HSE06 on r²SCAN geometries gives an In atom (neighbours O at 2.05, 2.07, 2.10, 2.28 and 2.48 Å; nearest metal Zn at 3.26 Å; 3.89 Å from the defect) at an O vacancy (charge +1; the missing O was bonded to 1 Ga and 3 Zn; nearest metals Zn at 1.8 Å, Zn at 1.9 Å, Zn at 2.6 Å, Ga at 3.0 Å and In at 3.4 Å) in amorphous InGaZnO4 (remark: a learned potential made the glass; this form is never the stable one in HSE06) a net s spin on the atom (in its PAW sphere) of 0.002 electrons, a net p spin on the atom (in its PAW sphere) of -0.001 electrons and a net d spin on the atom (in its PAW sphere) of 0.000 electrons. r²SCAN on r²SCAN+rVV10 geometries predicts that an N atom (in C4H11NSi; bonded to 2 C and Si; accepting an H bond from O) of the adsorbed product of the step O-SiMe2(NMe2)* + H → O-SiMe(NMe2)(CH2)* + H2 (earlier: SiMe2(NMe2)2 binds at O-H and loses NMe2 as HNMe2) on α-cristobalite SiO2(101) slab with single (Q3) silanols at a coverage of 4.9 nm⁻² (coverage 0.61 per nm²) (remark: the product may have lower forms) has a Bader charge of N (ground state) of -1.51 e, a Bader charge of N (with the core hole, counting its charge) of -1.32 e and an adsorbate's gain of Bader electrons with the core hole (which overstates the charge transfer) of 0.13.